ScInTeSe in R3m, no. 160 by DFT-r2SCAN -> D$_{calc}$ 5.39 g/cm3, ΔE vs. competing phases 77 meV/atom, cohesive energy E$_{c}$ 3.97 eV atom⁻¹